Calculated properties

According to r2SCAN, GaAuSe2 in No. 156 (pressurized to 3 GPa) has an average DOS within approximately ±0.2 eV of the Fermi level of 0.257 states/eV per atom.
At the r2SCAN level, Pd4Sr2As2SbP in No. 99 (+1.6% (100) biaxial strain) shows an average DOS within approximately ±0.2 eV of the Fermi level of 0.421 states/eV per atom, an E(ε) − E(0) of 4.843 meV atom⁻¹ and an avg. in-plane stress (+ = tension) of 2.436 GPa.
According to PBEsol, IrRu4 in No. 8 has an average DOS within approximately ±0.2 eV of the Fermi level of 0.774 states/eV per atom.
At the PBEsol level, cubic perovskite RuCaO3 (remark: not the ground state) shows an average DOS within approximately ±0.2 eV of the Fermi level of 0.517 states/eV per atom, a spin polarization ratio near the Fermi energy of 6.57 % and a largest on-site spin moment of 1.150 μ_B.